Simulation summary

Task: estimate the r²SCAN result for Li3 Pd4 Sb1 (I4/mmm).
Answer: average interband ε₂ between 800 and 2500 nm 28